* isolated slab of 6 cation layers cleaved from bulk rutile GeO2 (P42/mnm) along the (101) plane, 2 by 1 cell, each surface having taken up 5 HF for every 46 Å²: r2SCAN on r2SCAN+rVV10 geometries (remark: not checked against measurements) surface energy (mean of both faces, relative to the crystal and free HF at 0 K) -1.01 J/m², energy relative to the bulk rutile (P42/mnm) phase and free HF at 0 K -242.8 meV per cation, energy change from the bare film (per HF taken up, negative if favorable) -1.619 eV
* t-Hf0.5Zr0.5O2 (100) slab in vacuum (P42/nmc, 5 cation layers), orientation given in the axes of a 3.6 × 3.6 × 5.2 Å cell, Hf planes alternating with Zr planes, both faces clean: HSE06 on r2SCAN+rVV10 geometries (remark: not checked against measurements; it may have no barrier to the lower form; only metastable) surface energy (mean of both faces) 1.55 J/m², energy relative to the bulk monoclinic (P21/c) phase 842.2 meV per cation, magnitude of the difference between its faces' vacuum levels 0.00 eV
* t-HfO2 (112) slab in vacuum (P42/nmc, 8 cation layers), indexed with a = 3.6 Å, b = 3.6 Å, c = 5.2 Å, 1 × (3 O → 2 N) per face per 36 Å² cell: HSE06 on r2SCAN+rVV10 geometries (remark: not checked against measurements; it may have no barrier to the lower form; only metastable) surface energy (mean of both faces, relative to the crystal and free NH3 and H2O at 0 K) 3.34 J/m², magnitude of the difference between its faces' vacuum levels 0.01 eV
* isolated slab of 10 cation layers cleaved from bulk rutile TiO2 (P42/mnm) along the (001) plane, 2 by 2 cell, each surface having taken up 4 HF for every 84 Å²: one-shot HSE06 on r2SCAN+rVV10 orbitals and geometries (remark: not checked against measurements) surface energy (mean of both faces, relative to the crystal and free HF at 0 K) -0.06 J/m², energy change from the bare film (per HF taken up, negative if favorable) -1.803 eV
* nickel (Ni) [Fm-3m], (112) slab, unreconstructed (111) vicinal: RPBE on rescaled PBEsol geometries (remark: not checked against measurements) surface energy 1.96 J/m²; vs experiment: Ni (Fm-3m): mean surface energy = 2.28 J/m² (solid-vapor surface)
* t-ZrO2 (110) slab in vacuum (P42/nmc, 6 cation layers), orientation given for a 3.6 × 3.6 × 5.2 Å bulk cell, each surface carrying 2 adsorbed HF per 26 Å²: r2SCAN on r2SCAN+rVV10 geometries (remark: not checked against measurements; it may have no barrier to the lower form; only metastable) surface energy (mean of both faces, relative to the crystal and free HF at 0 K) -1.08 J/m², energy relative to the bulk monoclinic (P21/c) phase and free HF at 0 K -218.0 meV per cation